First-principles data

At the r2SCAN+rVV10 level, monoclinic CsHg2Cl5 (No. 12) shows an enthalpy of formation of -1.3 eV/atom. According to r2SCAN+U, monoclinic Mn2VF6 (No. 12) has a theoretical minimum vertical gap between the valence and conduction bands of 1.85 eV. At the AFQMC on cohesion (with the RPA's size correction) level, cristobalite-type boron orthophosphate shows an E_coh (AFQMC) of 5.92 eV/atom and a proportion of the cohesion energy arising from correlation effects of 33 %. At the r2SCAN+rVV10 level, Y-caesium tin iodide shows a theoretical density of 4.84 g/cm^3, a signed distance to the hull of all other phases (positive above) of -22 meV atom⁻¹ and an atomisation energy per atom of 2.79 eV/atom. According to HSEsol, chalcopyrite lithium aluminum ditelluride has a theoretical minimum vertical gap between the valence and conduction bands of 2.96 eV, a theoretical density of 4.11 g/cm^3 and a signed distance to the hull of all other phases (positive above) of -61 meV atom⁻¹. At the DFT (r2SCAN) level, NaMo3S3 (P63/m) shows a volume of 19 Å^3/atom. According to DFT (PBE), rhombohedral TbPt2Al (No. 166) (remark: 4f moments left out) has a magnetic moment per atom of 0.0 μB/atom. At the r2SCAN+rVV10 level, CdAl2Te4 (I-42m) shows an enthalpy of formation of -0.5 eV/atom. At the DFT (r2SCAN) level, CdGa4As4S (R3m) shows a theoretical band gap E_g of 0.9 eV. According to DFT (r2SCAN), monoclinic CsNaZnO2 (No. 15) has a magnetic moment per atom of 0.0 μB/atom. At the DFT (PBE) level, cubic TiCo2Zn (No. 225) shows an enthalpy of formation of -0.4 eV/atom. At the r2SCANh level, hexagonal CsBaYCl6 (No. 174) shows a magnetic moment per atom of 0.0 μB/atom.